Calculated properties

compound, system, functional, remark, result
a-InGaZnO4 at a low density of 5.53 g/cm³, "O atom (bonded to 1 In and 2 Ga; 3.32 Å from the defect) at interstitial H (charge +1; as a hydroxyl; nearest metals Zn at 2.4 Å, In at 2.6 Å, In at 2.7 Å, Ga at 2.9 Å and In at 3.4 Å)", LAK on r2SCAN geometries, such values missed their lab check; a learned potential made the glass; includes a lasting rearrangement of the glass, C_Q(¹⁷O) 5.41 MHz
amorphous In-Ga-Zn oxide (In:Ga:Zn = 1:2:1), "O atom (bonded to 1 In, 1 Ga and 2 Zn at 1.82 to 2.30 Å), defect-free, quenched sample 2", r2SCAN with semicore states, such values missed their lab check; a learned potential made the glass, C_Q(¹⁷O) -3.45 MHz
a-InGaZnO (In:Ga:Zn = 3:1:2), "O atom (bonded to 2 In, 1 Ga and 1 Zn; 3.50 Å from the defect) at interstitial H (charge -1; as a hydroxyl; nearest metals Zn at 2.3 Å, Ga at 2.4 Å, Zn at 2.7 Å, In at 2.8 Å and Ga at 2.8 Å)", LAK on r2SCAN geometries, "such values missed their lab check; a learned potential made the glass; it may ionize in a larger cell; metals trap two of the electrons, and in HSE06 such forms are almost never as stable as charge +1; includes a lasting rearrangement of the glass", C_Q(¹⁷O) -1.84 MHz
amorphous oxide of Ga and Zn in the atomic ratio 1:5, "O atom (bonded to 2 Ga and 1 Zn; 3.08 Å from the defect) at interstitial H (charge -1; as H on metal; nearest metals Zn at 1.7 Å, Zn at 2.0 Å, Zn at 2.2 Å, Zn at 3.0 Å and Ga at 3.2 Å)", LAK on r2SCAN geometries, such values missed their lab check; a learned potential made the glass; usually not the lowest form at this charge, C_Q(¹⁷O) 4.94 MHz
amorphous Ga-Zn oxide (Ga:Zn = 5:1), "O atom (bonded to 3 Ga at 1.86 to 1.97 Å), defect-free, quenched sample 1", r2SCAN with semicore states, such values missed their lab check; a learned potential made the glass, C_Q(¹⁷O) 5.63 MHz
a-InGaZnO (In:Ga:Zn = 1:3:6), "O atom (of a hydroxyl; neighbours Ga at 1.86 Å (which has 4 O), Zn at 1.91 Å (4 O); H at 1.005 Å; 1.0 Å from the defect) at interstitial H (charge +1; as a hydroxyl; nearest metals Zn at 2.4 Å, Ga at 2.5 Å, Zn at 2.6 Å, Zn at 2.8 Å and Zn at 2.9 Å)", r2SCAN, such values missed their lab check; a learned potential made the glass, C_Q(¹⁷O) 5.83 MHz; quadrupolar asymmetry parameter ηQ 0.71
a-InGaZnO (In:Ga:Zn = 5:1:6), "O atom (bonded to 4 In at 2.14 to 2.30 Å), non-defective cell, melt-quench realization 3", HSE06 on r2SCAN geometries, such values missed their lab check; a learned potential made the glass, C_Q(¹⁷O) 3.13 MHz
a-InGaZnO (In:Ga:Zn = 1:1:2), "O atom (bonded to 1 In, 1 Ga and 2 Zn at 1.86 to 2.24 Å), non-defective cell, melt-quench realization 5", r2SCAN, such values missed their lab check; a learned potential made the glass, C_Q(¹⁷O) 3.46 MHz; quadrupolar asymmetry parameter ηQ 0.79
amorphous oxide of In and Zn in the atomic ratio 1:3, "O atom (bonded to 1 In and 3 Zn at 1.90 to 2.17 Å), non-defective cell, melt-quench realization 4", HSE06 on r2SCAN geometries, such values missed their lab check; a learned potential made the glass, C_Q(¹⁷O) -1.40 MHz
amorphous In-Ga-Zn oxide (In:Ga:Zn = 1:3:2), "O atom (bonded to 2 Ga and 2 Zn; 3.79 Å from the defect) at an O vacancy holding one H (charge -1; as H on metal; the missing O was bonded to 3 Ga; nearest metals Ga at 1.4 Å, In at 2.1 Å, Zn at 2.4 Å, Ga at 3.3 Å and Ga at 3.4 Å)", HSE06 on r2SCAN geometries, "such values missed their lab check; a learned potential made the glass; metals trap two of the electrons, and in HSE06 such forms are almost never as stable as charge +1", C_Q(¹⁷O) -2.48 MHz
a-InGaZnO (In:Ga:Zn = 2:2:1), "O atom (bonded to 3 In and 1 Ga at 1.94 to 2.36 Å), non-defective cell, melt-quench realization 1", HSE06 on r2SCAN geometries, such values missed their lab check; a learned potential made the glass, C_Q(¹⁷O) 3.03 MHz
amorphous In-Ga oxide (In:Ga = 1:1), "O atom (bonded to 2 In and 1 Ga; 2.85 Å from the defect) at an O vacancy (charge +2; the missing O was bonded to 2 In and 1 Ga; nearest metals In at 2.2 Å, In at 2.4 Å, Ga at 2.8 Å, Ga at 3.1 Å and Ga at 3.4 Å)", LAK on r2SCAN geometries, such values missed their lab check; a learned potential made the glass; includes a lasting rearrangement of the glass, C_Q(¹⁷O) 3.79 MHz
a-InGaZnO (In:Ga:Zn = 1:4:1), "O atom (bonded to 1 In and 2 Ga at 1.86 to 2.09 Å), non-defective cell, melt-quench realization 2", r2SCAN, such values missed their lab check; a learned potential made the glass, C_Q(¹⁷O) 5.12 MHz; quadrupolar asymmetry parameter ηQ 0.37
a-InGaZnO (In:Ga:Zn = 3:1:1), "O atom (bonded to 2 In and 1 Zn; 3.41 Å from the defect) at interstitial H (charge -1; as a hydroxyl; nearest metals In at 2.7 Å, In at 2.7 Å, In at 2.9 Å, In at 3.0 Å and Ga at 3.0 Å)", r2SCAN, "such values missed their lab check; a learned potential made the glass; metals trap two of the electrons, and in HSE06 such forms are almost never as stable as charge +1", C_Q(¹⁷O) 3.62 MHz; quadrupolar asymmetry parameter ηQ 0.78
amorphous In2O3, "O atom (bonded to 4 In; 3.71 Å from the defect) at an O vacancy (charge +2; the missing O was bonded to 4 In; nearest metals In at 2.2 Å, In at 2.4 Å, In at 2.4 Å, In at 2.7 Å and In at 4.0 Å)", HSE06 on r2SCAN geometries, such values missed their lab check; a learned potential made the glass, C_Q(¹⁷O) -1.87 MHz
amorphous oxide of In and Ga in the atomic ratio 1:2, "O atom (bonded to 2 In and 2 Ga; 2.75 Å from the defect) at interstitial H (charge -1; as H on metal; nearest metals Ga at 1.5 Å, Ga at 2.2 Å, Ga at 2.8 Å, Ga at 3.1 Å and Ga at 3.7 Å)", HSE06 on r2SCAN geometries, such values missed their lab check; a learned potential made the glass; usually not the lowest form at this charge; includes a lasting rearrangement of the glass, C_Q(¹⁷O) 2.97 MHz
a-InGaZnO (In:Ga:Zn = 1:1:4), "O atom (bonded to 1 Ga and 3 Zn at 1.85 to 2.10 Å) (the higher in coupling of 2 such), non-defective cell, melt-quench realization 1", LAK on r2SCAN geometries, such values missed their lab check; a learned potential made the glass, C_Q(¹⁷O) 2.24 MHz
amorphous In-Ga-Zn oxide (In:Ga:Zn = 2:1:1), "O atom (bonded to 3 In and 1 Zn at 2.02 to 2.52 Å), defect-free, quenched sample 2", r2SCAN with semicore states, such values missed their lab check; a learned potential made the glass, C_Q(¹⁷O) 3.28 MHz
amorphous oxide of In and Ga in the atomic ratio 1:5, "O atom (bonded to 1 In and 2 Ga; 4.00 Å from the defect) at interstitial H (charge -1; as H on metal; nearest metals Ga at 1.7 Å, In at 2.3 Å, Ga at 2.5 Å, In at 2.8 Å and In at 3.1 Å)", r2SCAN, such values missed their lab check; a learned potential made the glass; usually not the lowest form at this charge, C_Q(¹⁷O) 4.28 MHz; quadrupolar asymmetry parameter ηQ 0.51
amorphous oxide of In and Zn in the atomic ratio 1:5, "O atom (bonded to 2 In and 2 Zn; 3.82 Å from the defect) at interstitial H (charge -1; as a hydroxyl; nearest metals Zn at 2.3 Å, Zn at 2.3 Å, In at 2.5 Å, Zn at 2.6 Å and Zn at 2.6 Å)", LAK on r2SCAN geometries, "such values missed their lab check; a learned potential made the glass; it may ionize in a larger cell; metals trap two of the electrons, and in HSE06 such forms are almost never as stable as charge +1; includes a lasting rearrangement of the glass", C_Q(¹⁷O) 2.08 MHz
amorphous Ga2O3, "O atom (bonded to 3 Ga; 2.99 Å from the defect) at an O vacancy holding one H (charge +1; as H on metal; the missing O was bonded to 3 Ga; nearest metals Ga at 1.8 Å, Ga at 1.8 Å, Ga at 2.6 Å, Ga at 3.1 Å and Ga at 3.4 Å)", LAK on r2SCAN geometries, such values missed their lab check; a learned potential made the glass, C_Q(¹⁷O) 5.25 MHz
a-InGaZnO (In:Ga:Zn = 2:3:1), "O atom (bonded to 1 In and 2 Ga; 3.56 Å from the defect) at interstitial H (charge -1; as a hydroxyl; nearest metals Ga at 2.5 Å, Ga at 2.7 Å, In at 2.8 Å, In at 3.0 Å and Ga at 3.2 Å)", LAK on r2SCAN geometries, "such values missed their lab check; a learned potential made the glass; it may ionize in a larger cell; metals trap two of the electrons, and in HSE06 such forms are almost never as stable as charge +1", C_Q(¹⁷O) 4.79 MHz
amorphous In-Ga-Zn oxide (In:Ga:Zn = 4:2:3), "O atom (bonded to 3 In and 1 Ga; 2.98 Å from the defect) at an O vacancy (charge 0; the missing O was bonded to 1 In and 2 Ga; nearest metals Ga at 1.5 Å, In at 1.7 Å, Ga at 2.9 Å, In at 3.0 Å and Zn at 3.2 Å)", LAK on r2SCAN geometries, such values missed their lab check; a learned potential made the glass, C_Q(¹⁷O) 1.45 MHz
amorphous oxide of In and Zn in the atomic ratio 1:1, "O atom (bonded to 2 In and 2 Zn; 3.74 Å from the defect) at an O vacancy (charge +2; the missing O was bonded to 4 In; nearest metals In at 1.8 Å, In at 2.3 Å, In at 2.7 Å, In at 2.7 Å and In at 3.4 Å)", LAK on r2SCAN geometries, "such values missed their lab check; a learned potential made the glass; the structure isn't a minimum in HSE06; includes a lasting rearrangement of the glass; the sign means little, as η is near 1", C_Q(¹⁷O) 3.53 MHz